Compound  Symmetry  System  Method  Surface energy [J/m2]
ordered Ga₀.₅Al₀.₅As₀.₇₅Sb₀.₂₅  R3m, rhombohedral  (11-20) slab, 4.1 Å slab  PET-MAD-S 1.6 (machine-learned potential)  0.57